{"formula": "iPrOH adsorbed on bare MgO(100)", "case": "molecular adsorption, coverage 0.71 nm⁻²", "xc": "r2SCAN+rVV10", "shortest O-Mg bond length between adsorbate and surface [Å]": 2.18, "shortest O-H···O hydrogen bond length, from the adsorbate's H to the acceptor [Å]": 1.75, "largest change in d(O–H) from the free to the adsorbed molecule [Å]": 0.034}